Calculated properties

Mg14 Mn1 Ni1 O16 in #123
functional: r²SCAN+U
bulk modulus: 168 GPa

C10H22 in P-1
functional: r²SCAN+rVV10
bulk modulus: 10 GPa